- SrCu₂SiTe₄ (I-42m, no. 121): r2SCAN+rVV10 calculated VBM–CBM gap 0.2 eV
- Sc₂B₂C (R-3m, no. 166): r2SCAN B0 170 GPa